DFT results

r²SCAN predicts that orthorhombic Au$_2$PtZn$_2$ [Cmmm, #65] has a mean imaginary part of the interband dielectric function from 800 to 2500 nm of 22.